Calculated properties

ZnMg3O4 (P63/mmc) | HSE | calculated electronic band gap: 3.9 eV
SnY5Te4(001) surface (I4/m) | r²SCAN | r2SCAN energy change on adsorption of NH3 without dissociation: -1.04 eV
InBi3Te6 (R3m) | r2SCAN+rVV10 | net magnetic moment μ: 0.0 μB/atom
PbGaF7 (Imma) | G₀W₀@r2SCAN | calculated E_g^G₀W₀: 7.05 eV
Cs2WNIBr4 (I4mm) | HSE | formation energy from the elements: -1.0 eV per atom
ThMg4N4 (P2/c) | r²SCAN | mass per unit volume: 4.90 g/cm3 | cohesive energy: 4.44 eV per atom
Co2LaB2(001) surface (I4/mmm) | r²SCAN (remark: on (001), nearest to B and La) | r2SCAN dissociative adsorption energy of CH4 (adjacent fragments): -0.54 eV
ScCuSb (P63mc), (20-23) surface | GGA-PBEsol | specific surface energy: 1.3 J/m2
HfSiSe (I4/mmm) | r2SCAN+rVV10 | shear modulus of elasticity: 49 GPa | modulus of elasticity: 115 GPa
Al4MoWLi2 (P4/mmm) | r²SCAN | largest local moment: 0.83 μB | saturation magnetic polarisation J_s: 0.02 T | absolute DOS spin polarization at E_F: 15 %
Cs2Li2Ge4Ta2O15 (R32) | r²SCAN | incompressibility: 63 GPa
Cd14PbTe16 (P-42m), Ag_{i} center | r2SCAN+rVV10 (remark: may include the filling of a band) | single-atom silver binding energy in the host: 0.49 eV
Ga5ZnIr8As(114) surface (P4mm) | r²SCAN | specific surface energy: 1.6 J/m2
AlGa2Sc(110) surface (P4/mmm) | r²SCAN | specific surface energy: 1.2 J/m2
OsTi7Ga8O28 (P1) | r²SCAN (remark: the magnetic order is undecided) | largest local moment: 0.84 μB | saturation magnetic polarisation J_s: 0.04 T
W2Se3S (Pnma) | r²SCAN | incompressibility: 38 GPa
Cu4CsAs2 (R-3m) | r2SCAN+rVV10 | incompressibility: 65 GPa
Sr32Ge7RuN32 (C2) | r2SCANh | formation energy from the elements: -0.7 eV per atom
KMnO4 (Pnma) | r2SCAN+rVV10 | net magnetic moment μ: 0.0 μB/atom
GaCuSiTe4 (I-4) | HSE | calculated electronic band gap: 1.6 eV
Li12Ag12Cu10Te3I32 (P2) | r2SCAN+rVV10 (remark: the magnetic order is undecided) | net magnetic moment μ: 0.0 μB/atom
SnScNaO4 (Pmc21) | DFT-LDA | calculated smallest valence-to-conduction band separation at the same k-point: 3.04 eV
KNb24C12O8 (P-3m1) | r²SCAN | weighted surface energy γ̄ (Wulff shape): 0.53 J/m2 | percentage area of the main crystallographic form in the equilibrium habit: 80 % | flatness of the crystal's equilibrium form: 8.65 | elongation ratio of the Wulff shape: 1 | sphericity of the Wulff shape: 0.46
Bi3CuP3O12Cl (P21/m) | HSE | calculated smallest valence-to-conduction band separation at the same k-point: 4.66 eV | calculated electronic band gap E_g with SOC included: 4.42 eV | mass per unit volume: 4.88 g/cm3 | energy relative to competing phases: 36 meV per atom